Simulation summary

| formula | space group | case | theory | result | experiment |
|---|---|---|---|---|---|
| VMo₂Se₆ | P3̄1m, no. 162 | - | r²SCAN | density of states N(E) averaged over approximately EF ± 0.2 eV 0.340 states/eV per atom | - |
| 3C-SiC | F-43m | +2% biaxial strain in the (111) plane | GW (G0W0 from PBE) | computed electronic band gap 2.07 eV | unstrained SiC (3C, F-43m): band gap = 2.23 eV (298 K, indirect) |
| NaAlCr₂O₈ | C2/m, no. 12 | - | HSE06 | computed minimum vertical band gap 3.726 eV | - |
| FePd₃B₄ | Pmm2, no. 25 | UUD spin structure | AM05 | net spin moment 0.05 μ_B/atom | - |